DFT results

Task: estimate the PBEsol result for hexagonal La<sub>2</sub>O<sub>3</sub> in P6/mmm ((0001) biaxial strain, ε = +2%).
Answer: theoretical electronic band gap 1.5 eV
Experimentally, unstrained La2O3 (P-3m1) has a band gap of 6.0 eV (approximate).

Task: estimate the HSE06@PBE result for cubic BaZrO<sub>3</sub> in Pm-3m ((110) biaxial strain, ε = +1.6%).
Answer: theoretical electronic band gap 4.8 eV
Measurements on unstrained BaZrO3 (cubic perovskite, Pm-3m) find a band gap of 5.3 eV.

Q: What does r2SCAN give for rhombohedral PtCo<sub>3</sub>Si<sub>4</sub> in R3?
A: The theoretical electronic band gap is 0.0 eV.

Task: estimate the HSE06@PBE result for SnSi7C8 in P3m1.
Answer: theoretical electronic band gap 1.8 eV